Computed values

Formula; Space group; Case; Theory; Distance from the Si atom to its nearest neighbour, As (charge +2) [Å]
alpha-As₂Te₃; C2/m; Si interstitial (Siᵢ); r2SCAN+rVV10; 2.39